First-principles data

Calculations on Zr–O bond cleavage in Zr(OH)3-OZr(OH)3 (a cluster model of ZrO2) by HF together with H3O⁺ in aqueous solution (3 further explicit waters, etchant at 1 mol/L, its parts already together, a path on which the metal first binds the new group) with ωB97M-V/SMD//B3LYP-D4 (remark: this method missed its lab check; includes the metal's uptake of water; the metal may hold too few waters; forms with a further bridge, which can be much lower, were left out) yield a ΔEel(INT1, bond intact, new non-aqua ligand on the metal) vs. separated reactants of -264.0 kJ mol⁻¹, a second-step (2 H transfers) transition-state electronic energy relative to the reactants at infinite separation of -208.7 kJ mol⁻¹, an electronic energy of the second intermediate (bond intact, new non-water ligand on the metal) relative to separated reactants of -264.2 kJ mol⁻¹ and an electronic energy of the zirconium–oxygen bond cleavage transition state (TS3) referenced to the infinitely separated reactants of -205.3 kJ mol⁻¹.